Simulation summary

amorphous-phase InGaZnO4, O atom (neighbours Ga at 1.88 Å (which has 4 O), Zn at 2.02 Å (3 O), Zn at 2.06 Å (5 O), In at 2.34 Å (3 O); 2.62 Å from the defect) at an O vacancy (charge 0; the missing O was bonded to 1 In, 1 Ga and 1 Zn; nearest metals In at 1.6 Å, Ga at 1.6 Å, Zn at 2.7 Å, Zn at 3.1 Å and Ga at 3.4 Å), broadened by 1 eV, energy scale aligned to the experimental peak of ZnO by r²SCAN with half a core hole (remark: such values missed their lab check; a learned potential made the glass) => O K-edge absorption threshold (taken at a cross-section of 0.25 Mb) 532.32 eV, O K-edge XAS centroid (528–548 eV) 538.61 eV, O K-edge XANES peak energy (peak 1 of 3) 534.6 eV, energy of the 2nd of 3 peaks in the O K-edge XANES 536.9 eV, O K-edge XAS peak energy E_peak (3rd of 3) 539.5 eV